{"formula": "single added Mo atom in borophosphosilicate glass of composition B:P:Si = 3:2:14", "case": "Fermi level at mid-gap", "xc": "r2SCAN+rVV10 on r2SCAN geometries", "remark": "not checked against measurements; the glass is a bond-switching model; no lower charge was tried", "q of the most stable charge state [e]": 0.00}
{"formula": "the aqueous equilibrium [Mg(C6H4O2)(H2O)4] ⇌ [Mg(C6H4O2)(OH)(H2O)2]⁻ + H2O + H⁺", "case": "ligand, in any protonation state: catecholate", "xc": "ωB97M-V/SMD//B3LYP-D4 with 12 explicit outer waters", "remark": "this method missed its lab check; the method's mean absolute error on like measurements is 1.6 log units", "negative base-10 logarithm of the acid dissociation constant at 25 °C": 13.5, "ΔrG° at 25 °C [kJ mol⁻¹]": 77.0}
{"formula": "cleavage of iodine from surface-bound SiFI2, with SiFI and I both staying adsorbed, on Mo5Si3(110) terminated by silicon", "xc": "harmonic transition-state theory on optB88-vdW//rev-vdW-DF2", "remark": "the same calculation in rev-vdW-DF2 missed its lab check on barriers; further bonds break past the saddle", "log₁₀ of the forward rate constant kf (s⁻¹) at 200 °C": 11.7, "log₁₀ of the forward rate constant kf (s⁻¹) at 300 °C": 11.9, "log₁₀ of the forward rate constant kf (s⁻¹) at 400 °C": 12.0, "common logarithm of the rate constant of the back reaction in s⁻¹ per site, at 300 °C and unit coverages": 3.4}
{"formula": "free-standing La2O3 (0001) thin film of 4 cation layers (hexagonal, P-3m1)", "case": "indexed on a 3.9 × 3.9 × 6.1 Å cell, 2×2 cell, with 1 × (O replaced by 2 F) on each face per 53 Å² cell", "xc": "one-shot HSE06 on r2SCAN+rVV10 orbitals and geometries", "remark": "not checked against measurements; it may have no barrier to the lower form; only metastable; the k-mesh can miss a band edge", "ionization energy of the surface with the higher vacuum level [eV]": 6.46, "IE (lower-E_vac face) [eV]": 6.39, "higher-vacuum-level-side electron affinity [eV]": 1.32, "electron affinity of the surface with the lower vacuum level [eV]": 1.25, "theoretical bandgap energy (counting any surface states) [eV]": 5.14}
{"formula": "dissociation of Co(CO)3(NO)* into Co(CO)2(NO)* and CO* on the Si-terminated CoSi2(111) slab precovered by N(CH3)2 at 2.7 per nm²", "case": "1.12 nm² cell", "xc": "rev-vdW-DF2", "remark": "DFT didn't follow the whole path", "Co–C distance in the transition state, breaking bond [Å]": 2.00, "transition-state imaginary-mode wavenumber with immobile slab atoms, sign dropped [cm⁻¹]": 54, "Q_ads^TS (Bader, net) [e]": -1.52, "E_ZPE(TS) − E_ZPE(IS) [eV]": -0.05}
{"formula": "ordered Hf0.5Zr0.5O2", "sg": "No. 7", "case": "Si(Hf)-V(O) pair, polar orthorhombic phase, Hf and Zr in alternate (001) planes, charge +1, spin 1/2, on the O site with 2 Hf and 2 Zr at a mean 2.19 Å, about C1 symmetry, nucleus: O with 2 Zr at 2.05 to 2.10 Å and 1 Hf at 2.14 Å, 5.09 Å from the atom with the most spin", "xc": "r2SCAN on HSE06 geometries", "remark": "this charge is never the stable one", "nuclear quadrupole coupling constant of ¹⁷O [MHz]": 1.66, "spin-up minus spin-down electron count in the atom's Voronoi cell [electrons]": 0.014}
{"formula": "the reaction Me-amd* → CH3NC(CH3)NCH2* + H* on Al-terminated Ni2Al3(10-11)", "case": "Me-amd: N,N'-dimethylacetamidinate", "xc": "harmonic transition-state theory on rev-vdW-DF2", "remark": "this method missed its lab check on barriers", "log₁₀ of the forward rate constant kf (s⁻¹) at 200 °C": 0.8, "log₁₀ of the forward rate constant kf (s⁻¹) at 300 °C": 2.6, "log₁₀ of the forward rate constant kf (s⁻¹) at 400 °C": 3.9, "common logarithm of the rate constant of the back reaction in s⁻¹ per site, at 300 °C and unit coverages": 0.1}
{"formula": "ZB indium(III) arsenide", "case": "arsenic vacancies, charge +1", "xc": "PBEsol (partly with r2SCAN force constants) + T-matrix", "remark": "not checked against measurements; the defect's scattering is probably a little low; a charged defect's resonance can depend on the cell's size; the host's gap nearly or wholly closes in this functional; a lower structure may have been missed; this charge state may not be the stable one", "minimum resonant phonon-scattering frequency, sharp or broad, from the phase shifts δ(ω) [THz]": 0.94}
{"formula": "hydroxylated monoclinic HfO2(-111) with terminal and bridging OH densities of 2.3 and 2.3 nm⁻² respectively", "case": "band of the Hf-O stretch of OH bonded to two Hf (the lower in wavenumber of 2 such; one mode per cell) at the reacting site before the step O-H* + O-HfCl3* → (O)2HfCl2* + HCl (earlier: HfCl4 binds at O-H and loses Cl as HCl), 1.3 nm² cell", "xc": "r2SCAN+rVV10", "remark": "not checked against measurements; less sure, as it couples to atoms that were held", "out-of-plane IR intensity per cell [km/mol]": 4.9}
{"formula": "gas-phase ion-pair formation e⁻ + TiPh(OMe)3 → Ti(OMe)3⁺ + Ph⁻ + e⁻", "xc": "B2GP-PLYP-D3(BJ)//ωB97X-D3(BJ)", "remark": "not checked against measurements", "thermochemical reaction threshold ΔE(0 K) [eV]": 8.42}
{"formula": "disilicon dinitride oxide", "case": "primary knock-on nitrogen atom, sinoite structure, axes c < b < a, bonded to 3 Si, 200-atom cell at 0 K, kicked along [-0.17 1 -0.64], 54° from pointing at a bonded neighbour, on a line that passes 1.4 Å from the Si atom 1.0 Å ahead", "xc": "r2SCAN molecular dynamics", "highest kinetic energy reached by any atom except the primary knock-on atom after a recoil of 11.9 eV [eV]": 1.0, "highest kinetic energy reached by any atom except the primary knock-on atom after a recoil of 14.3 eV [eV]": 1.2, "highest kinetic energy reached by any atom except the primary knock-on atom after a recoil of 15.7 eV [eV]": 1.6, "highest kinetic energy reached by any atom except the primary knock-on atom after a recoil of 17.2 eV [eV]": 1.1}
{"formula": "wurtzite GaN", "sg": "P63mc", "case": "Li on Ga's site next to Sc on Ga's site, charge -2, Cs symmetry, local vibrational mode: the 7th highest of 9, in a phonon gap", "xc": "r2SCAN meta-GGA", "KE(defect Li)/KE(mode)": 0.26, "proportion of the vibrational mode's kinetic energy carried by an N neighbour 2.01 Å away from the Li of the defect (greater share of 2 such neighbours)": 0.17, "normalized kinetic energy distribution (KED) weight in the mode for a neighboring N atom 2.03 Å away from the defect's Li": 0.10, "kinetic energy distribution (KED) fraction for one scandium atom in the vicinity of the defect": 0.08, "proportion of the vibrational mode's kinetic energy carried by an N neighbour 2.01 Å away from the Li of the defect (lesser share of 2 such neighbours)": 0.07, "normalized kinetic energy distribution (KED) weight in the mode for a neighboring N atom 2.05 Å away from the defect's Li": 0.02}
{"formula": "alpha-Al2O3", "sg": "R-3c", "case": "Au on Al's site, charge 0, spin 1, about C3 symmetry, nucleus: Al with 6 O at 1.86 to 2.00 Å, 2.74 Å from the atom with the most spin", "xc": "DD-PBE0 on HSE06 geometries", "remark": "the isotropic part lacks core polarization", "isotropic hyperfine parameter a for ²⁷Al [MHz]": -4.46, "²⁷Al anisotropic hyperfine constant b (A∥ = a + 2b) [MHz]": 0.50}
{"formula": "wurtzite zinc(II) oxide", "case": "S(O)-V(O) pair, charge +1, spin 1/2, about Cs symmetry, nucleus: S with 4 Zn at 2.24 to 2.30 Å, part of the defect, 2.24 Å from the atom with the most spin", "xc": "DD-PBE0 on HSE06 geometries", "remark": "this charge is never the stable one", "³³S nuclear quadrupole coupling constant [MHz]": -5.85, "spin-up minus spin-down electron count in the atom's Voronoi cell [electrons]": 0.047}
{"formula": "scission of SiH3N(CH3)2* into N(CH3)2* and SiH3* on Si-terminated MoSi2 (112) in its tetragonal form, precovered with 19.4 Mo atoms per nm²", "case": "1.24 nm² cell", "xc": "harmonic transition-state theory on optB88-vdW//rev-vdW-DF2", "remark": "the same calculation in rev-vdW-DF2 missed its lab check on clean surfaces' barriers; the surface itself rearranges; the layer rearranges into a lower form than its reference; an adsorbed state may be short-lived; it may split as it lands; the barrier may be too high, as the path starts above the reactants' lowest state; the layer rearranges into a higher form than its reference, and a lower one may exist; may be too fast, as any rise to the separated fragments isn't counted", "log₁₀ of the forward rate constant kf (s⁻¹) at 200 °C": -1.8, "log₁₀ of the forward rate constant kf (s⁻¹) at 300 °C": 0.8, "log₁₀ of the forward rate constant kf (s⁻¹) at 400 °C": 2.6}
{"formula": "Ru", "sg": "P63/mmc", "case": "ordered alloy with Pd on 1 of 16 Ru sites, neutral Ru15Pd cell of symmetry P-6m2, in tension along [0001], other stresses relaxed", "xc": "r2SCAN meta-GGA", "remark": "run without spin, though a magnetic state lies lower at the highest stress", "stored elastic energy at 1% elongation [meV per atom]": 2.3, "stored elastic energy at 2.5% elongation [meV per atom]": 13.9, "stored elastic energy at 5% elongation [meV per atom]": 52.9, "stored elastic energy at 7.5% elongation [meV per atom]": 111.9, "stored elastic energy at 8.8% elongation [meV per atom]": 146.5, "stored elastic energy at 10% elongation [meV per atom]": 182.7}